First-principles data

At the RPBE on r²SCAN geometries level, vacancy-assisted ruthenium migration in Rh [Fm-3m] (on the Rh sublattice, in a pair with one Rh vacancy) shows a magnetic moment of Ru (at the transition state) of 0.93 μB.

According to r²SCAN+rVV10//rev-vdW-DF2, the reaction Ru(cymene)(tmm)* → Ru(tmm)* + cymene* on Ru(0001) (cymene: p-cymene, tmm: trimethylenemethane) (remark: this method puts whole depositions too far uphill) has a reaction energy (each species adsorbed separately) of -3.27 eV.

At the r²SCAN+rVV10 + harmonic transition-state theory on rescaled r²SCAN geometries and vibrations level, hydrogen diffusing interstitially in C1 Nb1 [Fm-3m] (tunneling neglected, 1 bar H2, assuming a dilute solution and no compound formation) (remark: not checked against measurements; the defect's cell may have distorted, which slightly raises its energy; the barrier differs much at the rougher settings that chose the path) shows a log10 of the permeability in atoms/(m s) (100 °C) of -13.0, a log10 of the permeability in atoms/(m s) (400 °C) of 1.5 and a log10 of the permeability in atoms/(m s) (800 °C) of 8.3.

At the DFT (LDA) level, polar orthorhombic (Pca21) Hf0.5Zr0.5O2 with Ba on 3.12% of the cation sites and compensating vacancies on 1.56% of the O sites (stress-free, one quasi-random Zr16Hf15BaO63 cell, uniform polarization reversal with oxygen crossing the cation planes, through Pbcm) (remark: the same calculation in r2SCAN+rVV10 missed its lab check; real films switch at far lower fields) shows an intrinsic coercive field from the path's steepest slope (forward) of 17.3 MV/cm and an intrinsic coercive field from the path's steepest slope (backward) of 18.5 MV/cm.

At the scalar-relativistic ωB97M-V level, a free pair of neutral phosphorus and tin atoms (lowest electronic state found, classical scattering, repulsive part of the potential, vs. center-of-mass energy) (remark: not checked against measurements) shows a momentum-transfer cross section (at 100 eV) of 4.01 Å², a momentum-transfer cross section (at 300 eV) of 2.42 Å², a momentum-transfer cross section (at 1000 eV) of 1.27 Å² and a momentum-transfer cross section (at 3000 eV) of 0.608 Å².

At the HSE06 on r²SCAN geometries level, an O atom (neighbours In at 2.13 Å (which has 5 O), In at 2.14 Å (5 O), In at 2.21 Å (6 O), In at 2.24 Å (6 O); 3.0 Å from the defect) at interstitial H (charge -1; as H on metal; nearest metals In at 2.0 Å, In at 2.0 Å, Zn at 2.4 Å, Zn at 2.8 Å and In at 3.6 Å) in amorphous indium gallium zinc oxide with an atomic ratio of In:Ga:Zn = 5:1:3 (remark: such values missed their lab check; a learned potential made the glass; usually not the lowest form at this charge) shows a quadrupole coupling C_Q of ¹⁷O of 2.09 MHz and a field-gradient asymmetry η of 0.23.

According to scalar-relativistic r²SCAN, a free pair of neutral aluminum and vanadium atoms (lowest-lying state found, measured from the free-atom dissociation limit) (remark: not checked against measurements; r2SCAN's free V atom has a configuration that isn't the lowest in CCSD(T)) has an interaction energy (0.8 Å apart) of 163.3 eV, an interaction energy (0.9 Å apart) of 106.1 eV, an interaction energy (1 Å apart) of 67.19 eV, an interaction energy (1.1 Å apart) of 42.33 eV, an interaction energy (1.2 Å apart) of 27.14 eV and an interaction energy (1.3 Å apart) of 17.62 eV.

According to PBEsol ΔSCF on r²SCAN+rVV10 geometries, a surface Mo atom (bonded to 10 Mo, and to Al of the adsorbate; 0.1 Å below the adsorbate-free surface's top heavy atom) beside intact adsorbed AlMe2(OiPr) on bare Mo(110) (coverage 0.89 per nm²) (remark: its lab check passed, but had no case like this; at best metastable, as a reacted form is lower) has a core-level Mo 3d5/2 binding energy (from the Fermi level, calibrated to one measured line) of 227.44 eV and a core-level Mo 3d5/2 binding-energy shift (relative to the substrate's own line) of -0.46 eV.

According to r²SCAN-D4//ωB97X-D3(BJ), the dissociative (e,2e) reaction of gas-phase GaBr2I leading to neutral GaBr2 and the I⁺ ion (remark: not checked against measurements) has a thermochemical threshold energy at 0 K of 13.19 eV.

According to transition-state theory on HSE06-D3(BJ)//r²SCAN+rVV10, the reaction [C4H7O2]* + Ru(EtCp)2 → EtCp* + [C4H7O2]Ru(EtCp) (Ru(EtCp)2 = bis(ethylcyclopentadienyl)ruthenium) at a full inhibitor layer of butanoic acid (bound by nPrCOOH + OH* → C4H7O2* + H2O; 3.4 per nm²), less one molecule per cell, on amorphous SiO2 with 4.1 OH/nm² (supercell area 1.45 nm², p_gas = 10 Pa) (remark: not checked against measurements; from a constrained structure, not a true saddle; one patch of a glass that a learned potential made; the slab has a lower form; with estimated vibrations) has a log10 of the net rate per site in s⁻¹, ignoring competing reactions (150 °C) of -46.4, a log10 of the net rate per site in s⁻¹, ignoring competing reactions (250 °C) of -38.2 and a log10 of the net rate per site in s⁻¹, ignoring competing reactions (350 °C) of -32.5.

According to rev-vdW-DF2, I in place of one Mo atom 0.6 Å below the Si-terminated Mo3Si(110) surface (I relaxes off the site) (remark: metastable, as the impurity lies lower away from the site) has a height of I above the clean surface's top atoms of 0.97 Å, a displacement of I from the lattice site of 2.17 Å, a distance from I to the nearest Si of 2.86 Å, a distance from I to the nearest Mo of 2.96 Å, a Bader charge of I of -0.25 e and a largest displacement of a host atom of 0.14 Å.

According to harmonic transition-state theory on r²SCAN+rVV10//rev-vdW-DF2, the reaction SiBrCl3* → SiCl3* + Br* on Si-terminated Mo5Si3(110) (remark: the same calculation in rev-vdW-DF2 missed its lab check on barriers; DFT didn't follow the whole path) has a log10 of the forward rate constant in s⁻¹ (200 °C) of 7.2, a log10 of the forward rate constant in s⁻¹ (300 °C) of 8.1, a log10 of the forward rate constant in s⁻¹ (400 °C) of 8.8, a log10 of the backward rate constant in s⁻¹ (300 °C, per site at unit coverages) of -6.9 and a log10 of the reaction probability per collision from the gas (300 °C) of -4.7.

At the scalar-relativistic r²SCAN level, an isolated pair of neutral Pd and Xe atoms (lowest electronic state found, spin-unrestricted) shows a net number of unpaired spins (1 Å apart) of 0.00, a net number of unpaired spins (1.1 Å apart) of 0.00, a net number of unpaired spins (1.2 Å apart) of 0.00, a net number of unpaired spins (1.3 Å apart) of 0.00, a net number of unpaired spins (1.4 Å apart) of 0.00 and a net number of unpaired spins (1.5 Å apart) of 0.00.

According to RPBE//rev-vdW-DF2, H–P bond breaking in PH* to yield H* and P* on Si-terminated PtSi(011) (crystal axes b < a < c) (remark: not checked against measurements) has a reaction energy (each species adsorbed separately) of -0.23 eV.

At the DFT-r2SCAN level, interstitial H in amorphous InGaZnO4 (cooled at 270 K/ps) (charge -1, with H bonded to Zn at 1.74 Å, In at 1.98 Å, Zn at 2.10 Å, and 2.43 Å from the nearest O) (remark: a learned potential made the glass; this method's wavenumbers just missed their lab check) shows a highest harmonic wavenumber of H of 1241 cm-1 and a Bader charge of H of -0.46 e.

At the RPA+rSE@PBEsol//r²SCAN+rVV10 level, Mo(CO)6 adsorbed on bare monoclinic ZrO2(-111) (coverage 0.75 per nm², intact) (remark: not checked against measurements) shows an adsorption energy (negative if bound) of -1.24 eV.

At the scalar-relativistic r²SCAN level, an isolated pair of neutral Be and Ne atoms (lowest electronic state found, positive if the Ne end is positive) shows a dipole moment (0.25 Å apart) of -1.13 D, a dipole moment (0.3 Å apart) of -1.30 D, a dipole moment (0.35 Å apart) of -1.30 D, a dipole moment (0.4 Å apart) of -2.12 D, a dipole moment (0.45 Å apart) of 3.56 D and a dipole moment (0.5 Å apart) of 3.82 D.

According to HSE06 ΔSCF, a Si atom (bonded to 5 N at 1.81 to 1.92 Å; 3.1 Å into the amorphous Si3N4 from the interface at the N face (000-1) of Al0.25Ga0.75N) in a stack of Si3N4 on the polar faces of Al0.25Ga0.75N (remark: atoms' shifts narrowly missed their lab check; one small model of the interface; the frozen core made Si's shifts 12% too large in test molecules) has a core-level Si 2p binding-energy shift (relative to the mean line inside the amorphous Si3N4) of 0.29 eV.

According to rev-vdW-DF2, Me2NNH2 adsorbed on bare Cu(111) (molecularly adsorbed at 1.14 per nm²) (remark: the same calculation in r2SCAN+rVV10 missed its lab check) has an adsorption energy (negative if bound) of -0.91 eV.

At the DFT-r2SCAN level, a free-standing 0.47 nm diameter [110] nanowire of Al1 Ti1 [P4/mmm] (indices of the four-atom cell, 3 atoms per repeat, as Al2Ti) (remark: not checked against measurements; the relaxation wasn't fully converged; magnetic here, unlike the bulk, perhaps spuriously) shows an excess energy over the bulk crystal (0 K, surplus atoms referred to Al metal) of 1.638 eV/atom and an excess energy per nominal surface area (0 K, surplus atoms referred to Al metal) of 1.91 J/m².

At the r²SCAN-D4//ωB97X-D3(BJ) level, the gas-phase dissociative ionization e⁻ + ZnMePh → ZnPh⁺ + CH3 + 2 e⁻ (remark: not checked against measurements) shows a thermochemical threshold energy at 0 K of 10.11 eV.

According to CCSD(T)//ωB97X-D3(BJ), the gas-phase dissociative ionization e⁻ + ZrCl3(NHMe) → ZrCl2(NHMe)⁺ + Cl + 2 e⁻ (remark: not checked against measurements) has a thermochemical threshold energy at 0 K of 11.94 eV.

At the r²SCAN+rVV10 level, the band of the bend of CH bonded to two C (mixed with the bend of NH bonded to C and Hf; C-C stretch of CH bonded to two C; the 3rd highest in wavenumber of 9 such; one mode per cell) at the reacting site after the step OH* + aniline → NHPh* + H2O on hydroxylated monoclinic HfO2(-111), with 2.3 terminal OH and 2.3 bridging OH per nm² (1.3 nm² cell) (remark: not checked against measurements; the product may have lower forms) shows an infrared intensity (per cell, field normal to the surface) of 5.6 km/mol.

According to B2GP-PLYP-D3(BJ)//ωB97X-D3(BJ), gaseous CoF2(NH2) (name: amidodifluorocobalt) has an electronic energy of the triplet relative to the quintet of 1.09 eV.